Simulation summary

| compound | symmetry | system | method | near-Fermi-level density of states (DOS, window half-width ≈ 0.4 eV) [states/eV per atom] |
|---|---|---|---|---|
| NaCuAs | P63/mmc | neutral Na-site vacancy, cell size N_atoms = 24 | GGA-PBE | 0.627 |